* Sc2AlN3 in I4/mmm, at 1.5 GPa: HSE06 calculated E_g^dir 1.449 eV
* In₂Al₅As₄P₃ in R3m, no. 160: revPBE0+SOC calculated E_g^dir 2.348 eV
* ScSeF in P6₃/mmc, no. 194, using the YSeF cell parameters: DD-r2SCANH calculated E_g^dir 2.151 eV
* ordered MgS₀.₂Se₀.₈ in Immm, no. 71, +2.4% uniaxial strain parallel to [010]: HSE06 calculated E_g^dir 2.802 eV
* AsCl₂Br in P1, no. 1: HSE06+D3 calculated E_g^dir 4.148 eV
* SnGeSe4 in C2, -3% uniaxial strain along [100]: PBEsol+SOC calculated E_g^dir 1.378 eV
* CaCl₄ in P1̄, no. 2, using the SrCl₄ cell parameters: DD-PBE0 calculated E_g^dir 5.422 eV
* ordered Ba₀.₂Sr₀.₂Ca₀.₆Te in Cm, no. 8: HSE06 calculated E_g^dir 2.746 eV
* YInOSe2 in P4/nmm: HSE06 calculated E_g^dir 1.664 eV
* plumbous chloride in P2₁/m, no. 11, (100) plane strained biaxially by +1.5%: AM05 calculated E_g^dir 3.725 eV; vs measured: unstrained PbCl2 (orthorhombic, Pnma): band gap = 4.88 eV (298 K)
* ScAlCO in P6₃mc, no. 186, -1.6% uniaxial strain parallel to [11̄00]: HSE06 calculated E_g^dir 3.407 eV
* strontium aluminum tantalate in R3̄, no. 148: r²SCAN calculated E_g^dir 4.184 eV